regular Zn atom (as a self-trapping site) near the interface of amorphous HfO2 on amorphous InGaZn4O7, 6.8 Å into the amorphous InGaZn4O7 from interface 1, at a site bonded to 4 O, Fermi level at the VBM of amorphous InGaZn4O7; DFT-r2SCAN (remark: one site in one model; not checked against measurements); formation energy relative to the as-built neutral site at charge 0: 0.00 eV
regular Si atom (as a self-trapping site) near the interface of HfO2/SiO2 on Si(001), 2.4 Å into the amorphous SiO2 from interface 1, the upper (001) face of Si against SiO2, at a site bonded to 4 O, Fermi level at the VBM of Si; HISS (remark: one site in one model; not checked against measurements); formation energy relative to the as-built neutral site at charge 0: 0.00 eV